Within r2SCAN+rVV10, C8H7KS2 (No. 14) is found to have an in-plane electron effective mass of 5.3 m_0, an electron density-of-states effective mass of 6.6 m_0, an electron effective density of states (Nc) at room temperature of 4.2e+20 cm^-3, an energy separation between the two lowest conduction bands of 0.00 eV, a hole effective mass m_h* of 22 m_0 and an effective mass of holes within the layers of 17 m_0.
TmCrCl6 (C2) was studied in r2SCAN+U+rVV10, where its in-plane electron effective mass equals 7.3 m_0, its electron density-of-states effective mass equals 5.0 m_0, its electron effective density of states (Nc) at room temperature equals 2.8e+20 cm^-3, its energy separation to the next conduction band of the same spin equals 0.05 eV, its exchange splitting between the conduction band minima of the two spin channels equals 1.16 eV and its hole effective mass m_h* equals 3.7 m_0.
C2H8CuMoN2O4 (No. 14) was studied in r2SCAN+rVV10, where its in-plane electron effective mass equals 19 m_0, its electron density-of-states effective mass equals 10 m_0, its electron effective density of states (Nc) at room temperature equals 8.2e+20 cm^-3, its energy separation to the next conduction band of the same spin equals 0.00 eV, its exchange splitting between the conduction band minima of the two spin channels equals 1.51 eV and its hole effective mass m_h* equals 38 m_0.
C13H10Ag3As2NO5 (P-1) was studied in r2SCAN+rVV10, where its in-plane electron effective mass equals 1.5 m_0, its electron density-of-states effective mass equals 1.8 m_0, its electron effective density of states (Nc) at room temperature equals 6.1e+19 cm^-3, its energy separation between the two lowest conduction bands equals 0.19 eV, its hole effective mass m_h* equals 5.8 m_0 and its effective mass of holes within the layers equals 3.9 m_0.
MnNb2S6 (No. 12) was studied in r2SCAN+rVV10, where its in-plane electron effective mass equals 0.17 m_0, its electron density-of-states effective mass equals 0.71 m_0, its electron effective density of states (Nc) at room temperature equals 1.5e+19 cm^-3, its energy separation to the next conduction band of the same spin equals 0.33 eV, its hole effective mass m_h* equals 4.6 m_0 and its effective mass of holes within the layers equals 3.6 m_0.
Within r2SCAN+U+rVV10, PuTiBr6 (C2/m) is found to have an in-plane electron effective mass of 3.0 m_0, an electron density-of-states effective mass of 2.8 m_0, an electron effective density of states (Nc) at room temperature of 1.2e+20 cm^-3, an energy separation to the next conduction band of the same spin of 0.07 eV, an exchange splitting between the conduction band minima of the two spin channels of 0.84 eV and a hole DOS mass m_dh of 16 m_0.
Within r2SCAN+rVV10, InSe2 (No. 12) is found to have an in-plane electron effective mass of 0.20 m_0, an electron density-of-states effective mass of 0.21 m_0, an electron effective density of states (Nc) at room temperature of 2.4e+18 cm^-3, an energy separation between the two lowest conduction bands of 1.58 eV, a hole effective mass m_h* of 0.54 m_0 and an effective mass of holes within the layers of 0.43 m_0.
Within r2SCAN+rVV10, claudetite (As2O3) (No. 14) is found to have an in-plane electron effective mass of 1.2 m_0, an electron density-of-states effective mass of 1.5 m_0, an electron effective density of states (Nc) at room temperature of 4.7e+19 cm^-3, an energy separation between the two lowest conduction bands of 0.14 eV, a hole effective mass m_h* of 3.1 m_0 and an effective mass of holes within the layers of 2.8 m_0.
Ca2Al(OH)6Br·2H2O (No. 2) was studied in r2SCAN+rVV10, where its in-plane electron effective mass equals 0.46 m_0, its electron density-of-states effective mass equals 0.50 m_0, its electron effective density of states (Nc) at room temperature equals 8.9e+18 cm^-3, its energy separation between the two lowest conduction bands equals 2.62 eV, its hole effective mass m_h* equals 8.4 m_0 and its effective mass of holes within the layers equals 6.6 m_0.
BiScIn2S6 (P21/m) was studied in r2SCAN+rVV10, where its in-plane electron effective mass equals 0.91 m_0, its electron density-of-states effective mass equals 1.9 m_0, its electron effective density of states (Nc) at room temperature equals 6.5e+19 cm^-3, its energy separation between the two lowest conduction bands equals 0.10 eV, its hole effective mass m_h* equals 0.98 m_0 and its effective mass of holes within the layers equals 1.2 m_0.
Within r2SCAN, LuB12H12 (No. 15) is found to have an in-plane electron effective mass of 1.2 m_0, an electron density-of-states effective mass of 1.2 m_0, an electron effective density of states (Nc) at room temperature of 3.4e+19 cm^-3, an energy separation to the next conduction band of the same spin of 0.14 eV, a hole effective mass m_h* of 4.7 m_0 and an effective mass of holes within the layers of 3.2 m_0.
Within r2SCAN+rVV10, PbSnS2 (No. 26) is found to have an in-plane electron effective mass of 0.20 m_0, an electron density-of-states effective mass of 0.40 m_0, an electron effective density of states (Nc) at room temperature of 6.3e+18 cm^-3, an energy separation between the two lowest conduction bands of 0.69 eV, a hole effective mass m_h* of 0.54 m_0 and an effective mass of holes within the layers of 0.42 m_0.
SnNSe (No. 14) was studied in r2SCAN+rVV10, where its in-plane electron effective mass equals 0.14 m_0, its electron density-of-states effective mass equals 1.1 m_0, its electron effective density of states (Nc) at room temperature equals 2.8e+19 cm^-3, its energy separation between the two lowest conduction bands equals 0.38 eV, its hole effective mass m_h* equals 0.19 m_0 and its effective mass of holes within the layers equals 0.13 m_0.
Within r2SCAN+rVV10, SmPSe4 (No. 2) is found to have an in-plane electron effective mass of 0.65 m_0, an electron density-of-states effective mass of 1.4 m_0, an electron effective density of states (Nc) at room temperature of 4.1e+19 cm^-3, an energy separation between the two lowest conduction bands of 0.43 eV, a hole effective mass m_h* of 1.7 m_0 and an effective mass of holes within the layers of 1.7 m_0.
Within r2SCAN+U+rVV10, MnNp2Cl8 (No. 12) is found to have an in-plane electron effective mass of 24 m_0, an electron density-of-states effective mass of 23 m_0, an electron effective density of states (Nc) at room temperature of 2.7e+21 cm^-3, an energy separation to the next conduction band of the same spin of 0.00 eV, a hole effective mass m_h* of 8.3 m_0 and an effective mass of holes within the layers of 5.5 m_0.
Within r2SCAN+rVV10, Cm(NO3)(OH)2 (No. 4) is found to have an in-plane electron effective mass of 7.1 m_0, an electron density-of-states effective mass of 20 m_0, an electron effective density of states (Nc) at room temperature of 2.2e+21 cm^-3, an energy separation to the next conduction band of the same spin of 0.00 eV, a hole effective mass m_h* of 23 m_0 and an effective mass of holes within the layers of 16 m_0.